DFT results

When K2TeSOF4 (Cm) is calculated with DFT (PBEsol), the bulk modulus B is 14 GPa.